Computed values

Q: What does LDA on r²SCAN+rVV10 geometries give for an isolated slab with 8 metal-atom layers built from bulk P42/nmc Hf₀.₅Zr₀.₅O₂ in the (110) orientation (indexed on a 3.6 × 3.6 × 5.2 Å cell, Hf and Zr in alternate planes, with 2 × (O replaced by 2 F) on each face per 26 Å² cell) (remark: not checked against measurements)?
A: The bulk energy of the parent phase with respect to monoclinic P21/c bulk is 84.7 meV per cation.

Task: estimate the r²SCAN+rVV10 result for a Pca2_1 HfO₂ (011) slab in vacuum (8 cation layers) (polar axis c, with 1 HCl taken up on each face per 37 Å² cell) (remark: not checked against measurements).
Answer: bulk energy of the parent phase with respect to monoclinic P21/c bulk 44.8 meV per cation

Task: estimate the LDA on r²SCAN+rVV10 geometries result for a vacuum-separated ZrO₂ (100) slab containing 6 cation planes and constructed from the nonpolar orthorhombic structure (space group Pbcn) (indexed on a 5.0 × 5.6 × 5.2 Å cell, in-plane lattice relaxed, with areas as cut, bare) (remark: not checked against measurements).
Answer: bulk energy of the parent phase with respect to monoclinic P21/c bulk 198.1 meV per cation